Calculated properties

Compound; Space group; Functional; Remark; Heat of formation [eV/atom]
Ca2MgCo2; Immm; DFT (r2SCAN); doubtful: it relaxed to a cell whose proportions differ from the given one's by over 8%; 0.22
Pt5AgSi; P4/mmm; DFT (r2SCAN); -; -0.32